Calculated properties

compound; space group; method; remark; result
Ag5Sn; R32, rhombohedral; r2SCAN; -; "lattice parameter along the a axis 5.117 angstrom; c lattice constant 14.47 angstrom"
Si3Ge2Sn; Cm, monoclinic; vdW-DF2; doubtful: it includes the strain energy of another functional's geometry; ΔH_f 0.14 eV per atom